K2Au2ZrS4 [C222, No. 21] by PBEsol => electron band mass 0.29 m₀